Computed values

Formula & Theory & Remark & Vacancy-mediated migration barrier of substitutional S on Ru sites, as an S–vacancy pair [eV] & Migration barrier of the S interstitial or interstitialcy [eV] \\
\hline
S diffusion in bulk hcp Ru & DFT (PBEsol) & the same calculation in r2SCAN missed its lab check & 1.60 & 0.99 \\